First-principles data

| Compound | Symmetry | Case | Functional | Remark | ΔE_f [eV/atom] | expt. |
|---|---|---|---|---|---|---|
| TaMoSe4 | P2/m | - | LDA | - | -0.63 | - |
| tetragonal zirconium silicon sulfide | P4/nmm | - | LDA | doubtful: it includes the strain energy of another functional's geometry | -1.41 | - |
| hexagonal ordered GaTe0.5Se0.5 | P-6m2 | P-6m2 order with 5% unlike pairs | LDA | doubtful: it includes the strain energy of another functional's geometry | -0.41 | - |
| cubic NaRbSe | F-43m | - | SevenNet-l3i5 (machine-learned potential) | - | -0.98 | - |
| hexagonal ordered GaSe0.5S0.5 | P-6m2 | - | PET-OMat-S+D3(BJ) (machine-learned potential) | - | -0.63 | - |
| orthorhombic ordered AlP0.25As0.75 | Pmm2 | - | PET-MAD-S 1.6 (machine-learned potential) | - | -0.64 | - |
| hexagonal Cu5Sn3 | P-6m2 | - | GGA-PBEsol | - | 0.12 | - |
| hexagonal Na6S4Zn | P63mc | - | GGA-PBEsol | - | -1.07 | - |
| CoNiSi | F-43m | - | GGA-PBE | - | -0.05 | - |
| trigonal Al2GaNSb2 | P3m1 | - | PET-OMat-S (machine-learned potential) | - | 0.08 | - |
| orthorhombic Br2HMgNa | Pmmm | - | MACE-MPA-0 (machine-learned potential) | - | -1.16 | - |
| monoclinic ordered Hf0.75Zr0.25N | C2/m | C2/m order with 46% unlike pairs | PET-OMAD-S (machine-learned potential) | - | -1.95 | - |
| Nb2O5 | P2/m | - | revPBE | doubtful: it includes the strain energy of another functional's geometry | -2.49 | formation enthalpy -454 kcal/mol (high-temperature form, 298 K) |
| Pd4GeSi3 | R3 | - | LDA | doubtful: it includes the strain energy of another functional's geometry | -0.42 | - |
| tetragonal Co3Pd3Sb2 | P4mm | - | LDA | - | -0.16 | - |
| rhombohedral zinc silicon nitride | R-3m | - | PBE+D3(BJ) | - | -0.49 | - |
| orthorhombic MgPd3 | Cmmm | - | GGA-PBE | - | -0.45 | - |
| tetragonal AsBaCdF | P4/nmm | - | r²SCAN | - | -2.10 | - |
| IrNiSi2 | Pm | - | MACE-MPA-0 (machine-learned potential) | - | -0.60 | - |
| CoAgAl2 | P4/mmm | spins ferromagnetic | r²SCAN | doubtful: it includes the strain energy of another functional's geometry | -0.31 | - |
| VMnB4 | Pmmm | - | GGA-PBE | - | -0.47 | - |
| trigonal GeMg4O8Si | P3m1 | - | LDA | doubtful: it includes the strain energy of another functional's geometry | -2.91 | - |
| V3NO7 | R3m | - | PBE+U | - | -1.84 | - |
| orthorhombic BaMn2O7Pr2 | Cmcm | - | PBE+U | - | -2.97 | - |